{"formula": "chalcopyrite BeGeAs2", "xc": "HSE06 with spin-orbit coupling where it matters, at 300 K", "density-of-states mass of the holes in HSE06 [mₑ]": 0.41}
{"formula": "MgCu2SiSe2S2", "sg": "C2, monoclinic", "xc": "HSE06 with spin-orbit coupling where it matters, at 300 K", "density-of-states mass of the holes in HSE06 [mₑ]": 1.15}
{"formula": "Cu2GeTeS2", "sg": "Imm2", "xc": "HSE06 with spin-orbit coupling where it matters, at 300 K", "density-of-states mass of the holes in HSE06 [mₑ]": 0.57}
{"formula": "Ga2GeTe", "sg": "I-42d, tetragonal", "xc": "HSE06 with spin-orbit coupling where it matters, at 300 K", "density-of-states mass of the holes in HSE06 [mₑ]": 0.30}
{"formula": "AlInCu2SeS3", "sg": "P1, triclinic", "xc": "HSE06 with spin-orbit coupling where it matters, at 300 K", "density-of-states mass of the holes in HSE06 [mₑ]": 1.42}
{"formula": "chalcopyrite copper gallium ditelluride", "xc": "HSE06 with spin-orbit coupling where it matters, at 300 K", "density-of-states mass of the holes in HSE06 [mₑ]": 0.48}
{"formula": "ZnBeSi2N4", "sg": "I-4", "xc": "HSE06 with spin-orbit coupling where it matters, at 300 K", "density-of-states mass of the holes in HSE06 [mₑ]": 5.11}
{"formula": "AlGaCu2SeS3", "sg": "P1, triclinic", "xc": "HSE06 with spin-orbit coupling where it matters, at 300 K", "density-of-states mass of the holes in HSE06 [mₑ]": 0.93}